Relaxed structures from a DFT study of Mn substituting for Ni at the Σ5 (210)[001] symmetric tilt grain boundary in CsCl-type NiAl

They can include metastable forms and reference structures, such as a clean host or a free molecule. Learned potentials proposed many of the starting structures, and made any amorphous part.

A slab (Al88MnNi87, net moment 4.7 μB), relaxed in r2SCAN with the first 24 atoms held:
176
Lattice="5.7275 6.4036 0 -5.7275 6.4036 0 0 0 40.62" pbc="T T F"
Ni -2.148 4.039 18.481
Ni 0.717 4.04 18.481
Ni 3.581 4.039 18.481
Ni 0.717 10.443 18.481
Al -0.716 2.218 19.343
Al -3.579 8.622 19.343
Al -0.715 8.622 19.343
Al 2.149 8.622 19.343
Ni -5.011 6.712 19.749
Ni -2.147 6.712 19.749
Ni 0.717 6.712 19.749
Ni 3.58 6.712 19.749
Al -2.148 4.391 20.841
Al 0.717 4.391 20.841
Al 3.581 4.391 20.841
Al 0.717 10.795 20.841
Ni -3.579 6.17 21.699
Ni -0.716 6.17 21.699
Ni 2.149 6.17 21.699
Ni 5.013 6.17 21.699
Al 0.717 1.718 21.979
Al -2.147 8.121 21.979
Al 0.717 8.121 21.979
Al 3.58 8.121 21.979
Al -0.721 1.966 6.499
Al -3.585 8.37 6.499
Al -0.721 8.37 6.499
Al 2.142 8.37 6.499
Ni -5.017 6.618 7.209
Ni -2.153 6.618 7.209
Ni 0.711 6.618 7.209
Ni 3.574 6.618 7.209
Al -3.585 4.709 7.62
Al -0.721 4.709 7.62
Al 2.142 4.709 7.62
Al -0.721 11.113 7.62
Ni -2.153 2.816 8.291
Ni 0.711 2.816 8.291
Ni -2.153 9.219 8.291
Ni 0.71 9.22 8.291
Al -0.72 0.849 9.042
Al -3.584 7.252 9.042
Al -0.72 7.252 9.042
Al 2.143 7.252 9.042
Ni -2.152 5.291 9.627
Ni 0.712 5.292 9.627
Ni 3.576 5.291 9.627
Ni 0.712 11.695 9.627
Al -0.719 3.386 10.252
Al 2.144 3.386 10.252
Al -0.719 9.79 10.252
Al 2.144 9.79 10.252
Ni 0.712 1.476 10.948
Ni -2.151 7.879 10.948
Ni 0.712 7.879 10.948
Ni 3.576 7.879 10.948
Al -3.582 5.948 11.554
Al -0.719 5.948 11.554
Al 2.145 5.948 11.554
Al 5.009 5.948 11.554
Ni -2.15 4.03 12.176
Ni 0.714 4.03 12.176
Ni 3.578 4.03 12.176
Ni 0.714 10.433 12.176
Al -0.718 2.106 12.847
Al -3.582 8.509 12.847
Al -0.718 8.509 12.847
Al 2.146 8.509 12.847
Ni -5.013 6.575 13.492
Ni -2.149 6.575 13.492
Ni 0.715 6.575 13.492
Ni 3.579 6.575 13.492
Al -3.581 4.659 14.109
Al -0.717 4.658 14.109
Al 2.147 4.659 14.109
Al -0.717 11.062 14.109
Ni -2.148 2.729 14.76
Ni 0.715 2.729 14.76
Ni -2.148 9.133 14.76
Ni 0.715 9.133 14.76
Al -0.716 0.828 15.414
Al -3.58 7.232 15.414
Al -0.716 7.232 15.414
Al 2.148 7.232 15.414
Ni -2.148 5.319 16.038
Ni 0.716 5.319 16.038
Ni 3.58 5.319 16.038
Ni 0.716 11.722 16.038
Al -0.716 3.388 16.643
Al 2.148 3.388 16.643
Al -0.716 9.791 16.643
Al 2.148 9.791 16.643
Ni 0.716 1.502 17.354
Ni -2.147 7.905 17.354
Ni 0.716 7.905 17.354
Ni 3.58 7.905 17.354
Al -3.579 5.962 17.973
Al -0.716 5.962 17.973
Al 2.148 5.962 17.973
Al 5.012 5.962 17.974
Ni -0.715 3.609 22.731
Ni 2.149 3.61 22.731
Ni -0.715 10.014 22.73
Ni 2.149 10.013 22.731
Al -2.147 5.535 23.485
Al 0.717 5.535 23.484
Al 3.58 5.536 23.484
Al 0.717 11.939 23.484
Ni -0.716 1.115 24.015
Ni -3.578 7.519 24.011
Ni -0.716 7.518 24.009
Ni 2.147 7.519 24.011
Al -2.149 2.99 24.674
Al 0.718 2.99 24.674
Al -2.146 9.394 24.674
Al 0.715 9.394 24.674
Ni -3.58 4.889 25.366
Ni -0.716 4.887 25.364
Ni 2.148 4.888 25.366
Ni -0.716 11.293 25.363
Al -5.01 6.833 25.958
Al -2.146 6.833 25.957
Al 0.713 6.833 25.957
Al 3.577 6.833 25.958
Ni -0.716 2.334 26.587
Ni -3.577 8.739 26.586
Ni -0.716 8.741 26.589
Ni 2.144 8.739 26.587
Al -2.15 4.257 27.27
Al 0.717 4.257 27.27
Al 3.581 4.26 27.272
Al 0.713 10.663 27.272
Ni -3.577 6.197 27.887
Ni -0.717 6.192 27.89
Ni 2.142 6.197 27.888
Ni 5.01 6.201 27.886
Al 0.719 1.713 28.522
Al -2.144 8.118 28.523
Al 0.709 8.118 28.523
Al 3.574 8.116 28.522
Ni -0.718 3.621 29.187
Ni 2.149 3.625 29.196
Ni -0.718 10.032 29.209
Ni 2.143 10.029 29.196
Al -2.147 5.549 29.81
Al 0.711 5.549 29.809
Al 3.574 5.552 29.802
Al 0.716 11.955 29.802
Ni -0.719 1.07 30.433
Ni -3.57 7.469 30.43
Ni -0.718 7.467 30.449
Ni 2.133 7.47 30.43
Al -2.152 2.992 31.117
Al 0.714 2.992 31.117
Al -2.153 9.392 31.133
Al 0.715 9.392 31.133
Ni -3.579 4.911 31.709
Ni -0.719 4.917 31.714
Ni 2.14 4.911 31.709
Ni -0.72 11.322 31.701
Al -5.009 6.861 32.341
Al 3.57 6.861 32.342
Al -2.154 6.882 32.392
Al 0.715 6.882 32.393
Ni -0.719 2.373 32.996
Ni 2.121 2.381 33.001
Ni -0.719 8.805 33.013
Ni 2.169 8.785 33
Al -2.151 4.282 33.724
Al 0.712 4.282 33.724
Al 3.57 4.272 33.718
Al 0.718 10.674 33.719
Ni -3.629 6.193 34.126
Ni -0.72 6.191 34.13
Ni 2.189 6.193 34.127
Mn 5.008 6.531 34.545

A slab (Al88MnNi87, net moment 2.8 μB), relaxed in r2SCAN with the first 24 atoms held:
176
Lattice="5.7275 6.4036 0 -5.7275 6.4036 0 0 0 40.62" pbc="T T F"
Ni -2.148 4.039 18.481
Ni 0.717 4.04 18.481
Ni 3.581 4.039 18.481
Ni 0.717 10.443 18.481
Al -0.716 2.218 19.343
Al -3.579 8.622 19.343
Al -0.715 8.622 19.343
Al 2.149 8.622 19.343
Ni -5.011 6.712 19.749
Ni -2.147 6.712 19.749
Ni 0.717 6.712 19.749
Ni 3.58 6.712 19.749
Al -2.148 4.391 20.841
Al 0.717 4.391 20.841
Al 3.581 4.391 20.841
Al 0.717 10.795 20.841
Ni -3.579 6.17 21.699
Ni -0.716 6.17 21.699
Ni 2.149 6.17 21.699
Ni 5.013 6.17 21.699
Al 0.717 1.718 21.979
Al -2.147 8.121 21.979
Al 0.717 8.121 21.979
Al 3.58 8.121 21.979
Al -3.649 8.423 6.393
Al -0.654 8.423 6.392
Al -0.731 2.001 6.475
Al 2.155 8.404 6.475
Ni 3.575 6.638 7.181
Ni -5 6.667 7.182
Ni -2.152 6.733 7.203
Ni 0.696 6.667 7.183
Al 2.079 4.768 7.524
Al -0.656 11.172 7.523
Al -3.559 4.758 7.593
Al -0.745 4.758 7.593
Mn -2.151 9.257 8.245
Ni 0.706 2.844 8.293
Ni -2.152 2.85 8.275
Ni 0.717 9.248 8.293
Al -0.728 0.861 9.022
Al -3.619 7.251 9.049
Al -0.684 7.251 9.05
Al 2.152 7.264 9.022
Ni -2.152 5.318 9.628
Ni 0.718 5.297 9.606
Ni 3.577 5.253 9.562
Ni 0.708 11.7 9.605
Al -0.729 3.4 10.249
Al 2.155 9.803 10.249
Al 2.108 3.393 10.29
Al -0.682 9.796 10.291
Ni -2.151 7.893 10.919
Ni 3.577 7.872 10.934
Ni 0.683 1.469 10.957
Ni 0.744 7.872 10.958
Al 2.154 5.939 11.539
Al 5.001 5.939 11.539
Al -3.585 5.956 11.55
Al -0.715 5.956 11.55
Ni -2.15 4.04 12.18
Ni 0.699 4.038 12.187
Ni 3.578 4.026 12.186
Ni 0.729 10.441 12.187
Al -0.727 2.11 12.849
Al -3.586 8.511 12.844
Al -0.713 8.511 12.843
Al 2.156 8.513 12.849
Ni -5.02 6.579 13.485
Ni -2.149 6.59 13.48
Ni 0.722 6.579 13.486
Ni 3.579 6.57 13.482
Al -3.576 4.668 14.113
Al -0.721 4.668 14.113
Al 2.146 4.659 14.11
Al -0.715 11.062 14.11
Ni -2.148 2.734 14.766
Ni 0.713 2.731 14.758
Ni -2.148 9.13 14.761
Ni 0.719 9.134 14.758
Al -0.718 0.828 15.412
Al -3.582 7.233 15.41
Al -0.714 7.233 15.41
Al 2.15 7.232 15.412
Ni -2.148 5.323 16.044
Ni 0.716 5.322 16.038
Ni 3.58 5.318 16.036
Ni 0.716 11.725 16.038
Al -0.715 3.391 16.644
Al 2.148 3.388 16.642
Al -0.715 9.792 16.642
Al 2.147 9.794 16.643
Ni 0.716 1.502 17.352
Ni -2.147 7.904 17.35
Ni 0.716 7.906 17.352
Ni 3.58 7.907 17.352
Al -3.58 5.963 17.974
Al -0.714 5.963 17.974
Al 2.149 5.963 17.972
Al 5.012 5.963 17.973
Ni -0.715 3.609 22.73
Ni 2.149 3.609 22.73
Ni -0.714 10.013 22.73
Ni 2.149 10.013 22.731
Al -2.147 5.535 23.484
Al 0.717 5.535 23.484
Al 3.581 5.535 23.484
Al 0.717 11.939 23.484
Ni -0.716 1.115 24.012
Ni -3.579 7.518 24.012
Ni -0.716 7.518 24.012
Ni 2.148 7.518 24.012
Al -2.148 2.99 24.673
Al 0.716 2.99 24.673
Al -2.147 9.394 24.673
Al 0.716 9.394 24.673
Ni -3.58 4.889 25.365
Ni -0.716 4.888 25.365
Ni 2.148 4.888 25.365
Ni -0.716 11.292 25.365
Al -5.012 6.832 25.958
Al -2.148 6.832 25.957
Al 0.715 6.832 25.958
Al 3.579 6.832 25.958
Ni -0.716 2.334 26.587
Ni -3.58 8.738 26.587
Ni -0.716 8.738 26.587
Ni 2.147 8.738 26.587
Al -2.149 4.257 27.27
Al 0.715 4.257 27.27
Al 3.579 4.257 27.27
Al 0.715 10.661 27.27
Ni -3.581 6.195 27.889
Ni -0.717 6.195 27.889
Ni 2.147 6.195 27.889
Ni 5.01 6.195 27.889
Al 0.715 1.71 28.522
Al -2.149 8.114 28.522
Al 0.715 8.114 28.522
Al 3.578 8.114 28.522
Ni -0.718 3.62 29.192
Ni 2.146 3.62 29.192
Ni -0.718 10.024 29.192
Ni 2.146 10.024 29.192
Al -2.15 5.548 29.806
Al 0.714 5.548 29.806
Al 3.578 5.548 29.806
Al 0.714 11.952 29.806
Ni -0.718 1.062 30.436
Ni -3.582 7.466 30.436
Ni -0.718 7.466 30.436
Ni 2.146 7.466 30.436
Al -2.15 2.989 31.122
Al 0.713 2.989 31.122
Al -2.15 9.393 31.122
Al 0.713 9.393 31.122
Ni -3.583 4.915 31.705
Ni -0.719 4.915 31.705
Ni 2.145 4.915 31.705
Ni -0.719 11.319 31.705
Al -5.014 6.877 32.378
Al -2.15 6.877 32.378
Al 0.713 6.877 32.378
Al 3.577 6.877 32.378
Ni -0.718 2.39 32.996
Ni -3.582 8.793 32.996
Ni -0.719 8.793 32.996
Ni 2.145 8.793 32.996
Al -2.15 4.276 33.717
Al 0.713 4.276 33.717
Al 3.577 4.276 33.717
Al 0.713 10.68 33.717
Ni -3.582 6.189 34.12
Ni -0.719 6.189 34.12
Ni 2.145 6.189 34.12
Ni 5.009 6.189 34.12

A slab (Al88MnNi87, net moment 4.5 μB), relaxed in r2SCAN with the first 24 atoms held:
176
Lattice="5.7275 6.4036 0 -5.7275 6.4036 0 0 0 40.62" pbc="T T F"
Ni -2.148 4.039 18.481
Ni 0.717 4.04 18.481
Ni 3.581 4.039 18.481
Ni 0.717 10.443 18.481
Al -0.716 2.218 19.343
Al -3.579 8.622 19.343
Al -0.715 8.622 19.343
Al 2.149 8.622 19.343
Ni -5.011 6.712 19.749
Ni -2.147 6.712 19.749
Ni 0.717 6.712 19.749
Ni 3.58 6.712 19.749
Al -2.148 4.391 20.841
Al 0.717 4.391 20.841
Al 3.581 4.391 20.841
Al 0.717 10.795 20.841
Ni -3.579 6.17 21.699
Ni -0.716 6.17 21.699
Ni 2.149 6.17 21.699
Ni 5.013 6.17 21.699
Al 0.717 1.718 21.979
Al -2.147 8.121 21.979
Al 0.717 8.121 21.979
Al 3.58 8.121 21.979
Al -0.721 1.966 6.499
Al -3.585 8.37 6.499
Al -0.721 8.37 6.499
Al 2.143 8.37 6.499
Ni -5.017 6.618 7.209
Ni -2.153 6.618 7.209
Ni 0.711 6.618 7.209
Ni 3.574 6.618 7.209
Al -3.585 4.709 7.62
Al -0.721 4.709 7.62
Al 2.142 4.709 7.62
Al -0.721 11.113 7.62
Ni -2.153 2.816 8.291
Ni 0.71 2.816 8.291
Ni -2.153 9.22 8.291
Ni 0.71 9.22 8.291
Al -0.72 0.849 9.042
Al -3.584 7.253 9.042
Al -0.721 7.253 9.042
Al 2.143 7.253 9.042
Ni -2.152 5.292 9.627
Ni 0.712 5.292 9.627
Ni 3.576 5.292 9.627
Ni 0.712 11.695 9.627
Al -0.719 3.386 10.252
Al 2.144 3.387 10.252
Al -0.719 9.79 10.252
Al 2.144 9.79 10.252
Ni 0.712 1.476 10.948
Ni -2.151 7.879 10.948
Ni 0.712 7.879 10.948
Ni 3.576 7.879 10.948
Al -3.582 5.948 11.554
Al -0.719 5.948 11.554
Al 2.145 5.948 11.554
Al 5.009 5.948 11.554
Ni -2.15 4.03 12.176
Ni 0.714 4.03 12.176
Ni 3.578 4.03 12.176
Ni 0.714 10.433 12.176
Al -0.718 2.106 12.847
Al -3.582 8.509 12.847
Al -0.718 8.509 12.847
Al 2.146 8.509 12.847
Ni -5.013 6.575 13.492
Ni -2.149 6.575 13.492
Ni 0.715 6.575 13.492
Ni 3.579 6.575 13.492
Al -3.581 4.659 14.109
Al -0.717 4.659 14.109
Al 2.147 4.659 14.109
Al -0.717 11.062 14.109
Ni -2.148 2.73 14.76
Ni 0.715 2.73 14.76
Ni -2.148 9.133 14.76
Ni 0.715 9.133 14.76
Al -0.716 0.828 15.414
Al -3.58 7.232 15.414
Al -0.716 7.232 15.414
Al 2.148 7.232 15.414
Ni -2.148 5.319 16.038
Ni 0.716 5.319 16.038
Ni 3.58 5.319 16.038
Ni 0.716 11.723 16.038
Al -0.716 3.388 16.643
Al 2.148 3.388 16.643
Al -0.716 9.792 16.643
Al 2.148 9.792 16.643
Ni 0.716 1.502 17.354
Ni -2.148 7.905 17.354
Ni 0.716 7.905 17.354
Ni 3.58 7.905 17.354
Al -3.579 5.962 17.973
Al -0.715 5.962 17.974
Al 2.148 5.962 17.973
Al 5.012 5.962 17.974
Ni -0.715 3.61 22.73
Ni 2.148 3.61 22.73
Ni -0.714 10.013 22.73
Ni 2.15 10.013 22.73
Al -2.147 5.535 23.485
Al 0.716 5.535 23.485
Al 3.581 5.535 23.484
Al 0.717 11.939 23.484
Ni -0.716 1.115 24.009
Ni -3.581 7.519 24.012
Ni -0.716 7.518 24.011
Ni 2.15 7.518 24.012
Al -2.145 2.991 24.674
Al 0.714 2.991 24.674
Al -2.149 9.393 24.67
Al 0.718 9.393 24.671
Ni -3.581 4.887 25.366
Ni -0.716 4.891 25.37
Ni 2.149 4.887 25.366
Ni -0.716 11.288 25.364
Al -5.015 6.832 25.957
Al -2.151 6.832 25.955
Al 0.717 6.832 25.955
Al 3.581 6.832 25.957
Ni -0.716 2.335 26.593
Ni -3.582 8.74 26.585
Ni -0.717 8.739 26.577
Ni 2.149 8.74 26.585
Al -2.15 4.253 27.275
Al 0.716 4.253 27.274
Al 3.582 4.256 27.272
Al 0.712 10.659 27.272
Ni -3.586 6.193 27.883
Ni -0.717 6.193 27.881
Ni 2.151 6.192 27.883
Ni 5.01 6.193 27.889
Al 0.714 1.711 28.525
Al -2.15 8.115 28.51
Al 0.714 8.115 28.51
Al 3.578 8.114 28.525
Ni -0.718 3.608 29.207
Ni 2.163 3.615 29.198
Ni -0.718 10.027 29.205
Ni 2.128 10.019 29.198
Al -2.153 5.538 29.789
Al 0.716 5.538 29.789
Al 3.585 5.561 29.81
Al 0.707 11.965 29.81
Ni -3.572 7.48 30.427
Ni -0.719 7.475 30.404
Ni 2.135 7.48 30.427
Ni -0.718 1.079 30.456
Al -2.175 2.981 31.139
Al 0.736 2.981 31.138
Al -2.118 9.397 31.156
Al 0.681 9.397 31.156
Ni -3.606 4.907 31.683
Ni -0.719 4.871 31.683
Ni 2.167 4.907 31.683
Ni -0.719 11.357 31.732
Al -2.146 6.815 32.292
Al 0.708 6.816 32.292
Al -4.982 6.908 32.401
Al 3.543 6.908 32.401
Ni -0.719 2.396 33.01
Ni -3.494 8.812 33.042
Ni 2.056 8.812 33.043
Mn -0.719 8.651 33.595
Al -2.167 4.27 33.709
Al 0.729 4.27 33.709
Al 3.497 4.451 33.756
Al 0.792 10.854 33.756
Ni -0.72 6.171 34.089
Ni -3.439 6.311 34.136
Ni 2 6.311 34.136
Ni 5.008 6.289 34.133
